Simulation summary

Q: What does GGA-PBE give for SrCaBi (I4/mmm)?
A: The elastic stiffness constant C44 is 16.63 GPa, the Voigt-Reuss-Hill Poisson ratio ν_VRH is 0.206, the polycrystalline longitudinal sound velocity is 3.188 km/s, the speed of sound (shear waves, polycrystal) is 1.940 km/s and the elastic Debye temperature θ_D is 190.9 K.

Task: estimate the EAM (force field) result for Fe4CoPt2Ni (R3m).
Answer: elastic stiffness constant C44 62.62 GPa